Simulation summary

CaLaAuCd (F-43m), on the lattice of CaLaAuZn
functional: optB86b-vdW
density of states N(E) averaged over approximately E_F ± 0.2 eV: 0.684 states/eV per atom
mean Fermi speed: 4.278 10⁵ m/s

orthorhombic Pd6AlSb (#65)
functional: PET-OMAD-S (machine-learned potential)
E_f: -0.55 eV per atom

triclinic Cd2Pb2SbPAs2 (#1)
functional: DFT-PBEsol
E_f: 0.11 eV per atom

NiSn2 (Fmmm)
functional: SevenNet-0 (machine-learned potential)
E_f: -0.17 eV per atom